{"formula": "CdClI", "sg": "No. 11", "case": "2D slab, 2-layer", "xc": "r²SCAN+D3(BJ)+SOC", "cleavage energy [J/m^2]": 0.17}
{"formula": "CaSn₂O₅", "sg": "No. 63", "case": "Va_{Sn}[0] defect, periodic cell with 48 atoms", "xc": "DFT-r2SCAN", "net μ_spin per cell [Bohr magnetons]": 2, "max. atomic spin moment m_s [Bohr magnetons]": 0.615}
{"formula": "Mg₄Bi₃", "sg": "No. 220", "case": "Cᵢ[0] defect, periodic cell with 28 atoms", "xc": "HSE12s+SOC", "mean density of states in a window of roughly ±0.4 eV centred on E_F [states/eV per atom]": 0.223}
{"formula": "MgPb₂SnTe₄", "sg": "No. 10", "case": "Va_{Mg}[0] defect, periodic cell with 32 atoms", "xc": "DFT-r2SCAN", "average outward breathing displacement of the defect's nearest neighbours [angstrom]": 0.110, "largest displacement magnitude among host-lattice atoms [angstrom]": 0.140}